Simulation summary

Task: estimate the r²SCAN+rVV10 result for RuCp2 adsorbed on a free monolayer of WSe2 (coverage 0.66 per nm², intact).
Answer: minimum nonbonded H(ads)···Se(surf) distance 2.94 Å